Computed values

LDA gives a (11-20)-oriented surface of WTaC (P3m1) (7.7 Å thick layer) a work function Φ of 4.26 eV. PBEsol predicts that a (11-20)-oriented surface of AlAg (P-6m2) (4.4 Å thick layer) has a work function Φ of 4.47 eV. r2SCAN+rVV10 gives a (10-10)-oriented surface of Ti2ZrN3 (P-3m1) (8.0 Å thick layer) a work function Φ of 4.10 eV. PBE predicts that a (1 1 0)-oriented surface of MgAgAs-type hafnium nickel tin (10.8 Å thick layer) has a work function Φ of 4.24 eV. r2SCAN gives a (1 1 0)-oriented surface of zincblende iron mononitride (F-43m) (8.9 Å thick layer) (remark: doubtful) a work function Φ of 4.91 eV. PBE gives the (100) surface of CoCuGe2 (Pmn21) (7.1 Å film) a work function Φ of 4.52 eV. PBE gives a (0 0 1)-oriented surface of SnCuAg (I4/mmm) (6.4 Å thick layer) (remark: doubtful: the k-mesh, or the interpolation on it, may be too coarse) a work function Φ of 4.00 eV. In experiments on the (10-10) surface of Ru (P63/mmc), the work function is 4.6 eV (single crystal, (10-10) face, recommended from several methods). PBEsol gives a (10-10)-oriented surface of hexagonal close-packed ruthenium metal (14.0 Å thick layer) a work function Φ of 4.91 eV.